DFT results

Within rev-vdW-DF2, atomic C adsorbed on Mo/N-terminated β-Mo2N(001) is found to have a minimum bond length from adsorbed-species carbon to surface molybdenum of 2.09 Å.